Computed values

Compound; Symmetry; Functional; Inverse volume compressibility [GPa]
SrWON2; P1; r2SCAN; 146
CuAu-ordered Ga₂AsP; P4̄m2, tetragonal; r2SCAN; 79.9
zavaritskite (BiOF); -; r2SCAN; 101
WNi₆Ag; P4/mmm, tetragonal; r2SCAN; 215
SrZnSn(PO4)2; P-1; r2SCAN; 37.9
In₂SbAs; I4̄2d, tetragonal; r²SCAN+rVV10; 52.0
chalcopyrite ZnSiSb₂; -; r²SCAN+rVV10; 59.7
Ta₂Se₃; C2/m, monoclinic; r2SCAN; 50.1
Sc2Cu2Zn; Immm; r2SCAN; 96.2
spinel MgIn₂Se₄; -; r²SCAN+rVV10; 61.3
Ti₈Sn; I4/mmm, tetragonal; r2SCAN; 109
Tl₃InO₃; P2₁/m, monoclinic; r²SCAN+rVV10; 27.5